Calculated properties

Calculations on AlH3 [R-3c] (at 5 GPa) with vdW-DF-C09 yield an electron effective mass of 0.34 m_e.
Calculations on trigonal AgLi$_{2}$IrH$_{6}$ [P$\bar{3}$m1, no. 164] (-1% (0001) biaxial strain) with vdW-DF2 yield a volume of 11 Å³/atom.
Calculations on orthorhombic SrScF$_{5}$ [Immm, no. 71] with r2SCAN (remark: doubtful) yield a hole mass (harmonic mean over directions) of 7.364 m_e.
Calculations on tetragonal CoNi$_{3}$Ge$_{2}$ [P4mm, no. 99] (+2.4% biaxial strain parallel to (001), zero out-of-plane strain) with LDA yield a density of states within about 0.2 eV of the Fermi level of 0.747 states/eV per atom.
Calculations on orthorhombic Mn$_{2}$Fe$_{4}$CoNi$_{5}$ [Pmm2, no. 25] with PBEsol yield a density of states within about 0.4 eV of the Fermi level of 1.150 states/eV per atom, a spin polarisation near the Fermi level of 10.96 % and a largest spin moment on one atom of 2.532 μB.
Calculations on monoclinic oxygen (O) [C2/m, no. 12] (at p = 4.5 GPa) with RS-DDH yield a calculated band gap of 1.9 eV.
With WC, we obtain for cubic perovskite potassium trifluorozincate (+2.4% biaxial strain parallel to (110), zero out-of-plane strain) an energy relative to the unstrained cell of 6.770 meV/atom and a mean in-plane stress, positive in tension of 3.881 GPa.
With r2SCAN, we obtain for tetragonal MgY$_{2}$ [I4/mmm, no. 139] (lattice parameters set to MgLa$_{2}$ values) an elastic constant C13 of 21.48 GPa, an elastic constant C33 of 38.90 GPa, an elastic constant C44 of 32.11 GPa, a Poisson's ratio (Hill average) of 0.211, a longitudinal speed of sound in a polycrystal of 3.967 km/s and a transverse speed of sound in a polycrystal of 2.401 km/s.